{"formula": "sodium lithium copper chloride NaLi2Cu3Cl6", "sg": "P31m", "xc": "PBE+U", "volume per atom [A^3/atom]": 21.8}